Ti4GeSi7 in I212121, (011) surface, ending in half a plane of TiGeSi over TiSi2 by r²SCAN -> directionally averaged tensile surface stress 1.4 N/m
Pd2AuBi in Fm-3m, (111) surface, ending in half a plane of Bi over Pd by r²SCAN -> directionally averaged tensile surface stress 2.4 N/m
La2ScAlS6 in P21/c, (10-1) surface, ending in S over S and S by r²SCAN -> directionally averaged tensile surface stress 0.9 N/m
BaCuBi(10-10) surface in P63/mmc, outermost layer Cu (out of CuBi), subsurface Bi (out of CuBi) and 2 Ba by r²SCAN+rVV10 -> directionally averaged tensile surface stress -0.2 N/m
Ca2Cu6P5(107) surface in I4/mmm, outermost layer Cu, subsurface CuP by r²SCAN -> directionally averaged tensile surface stress 1.3 N/m
ScPSe2S2(011) surface in P-1, outermost layer Se, subsurface S, P and Sc by r²SCAN+rVV10 -> directionally averaged tensile surface stress 0.4 N/m
yttrium monosilicide (YSi) in Pnma, (210) surface plane, outermost layer Si, subsurface Y by r²SCAN -> directionally averaged tensile surface stress 1.3 N/m
La3Ni4Ge4(107) surface in Immm, outermost layer Ni, subsurface Ni and 2 Ge by r²SCAN -> directionally averaged tensile surface stress 0.5 N/m
ErZnAl(10-10) surface in P63/mmc, outermost layer half a layer of Er, subsurface ZnAl by r²SCAN -> directionally averaged tensile surface stress 1.1 N/m
Zr2Fe3Si(10-12) surface in P63/mmc, outermost layer Zr, subsurface 2 Fe, Zr and Fe by r²SCAN -> directionally averaged tensile surface stress 1.6 N/m
SrAl4(001) surface in I4/mmm, outermost layer half a layer of Sr, subsurface Al by r²SCAN -> directionally averaged tensile surface stress 2.3 N/m
tungsten digermanide (WGe2) in I4/mmm, (110) surface plane, outermost layer WGe2, subsurface WGe2 by r²SCAN -> directionally averaged tensile surface stress 1.1 N/m
V3Sn(111) surface in Pm-3n, outermost layer half a layer of Sn, subsurface 3 V by r²SCAN -> directionally averaged tensile surface stress 1.2 N/m
beta-tantalum metal(001) surface in P42/mnm, outermost layer half a layer of Ta, subsurface 11 Ta by r²SCAN -> directionally averaged tensile surface stress 3.0 N/m
SrPd2Bi2(010) surface in P21/m, outermost layer SrPd2Bi2, subsurface SrPd2Bi2 by r²SCAN+rVV10 -> directionally averaged tensile surface stress 2.2 N/m
Nb3MoO8(010) surface in Cm, outermost layer Nb3MoO8, subsurface Nb3MoO8 by r²SCAN -> directionally averaged tensile surface stress 1.2 N/m